DFT results

compound  symmetry  theory  density of states within about 0.2 eV of the Fermi level [states/eV per atom]
HfAu5Al  P4/mmm  M11-L  0.630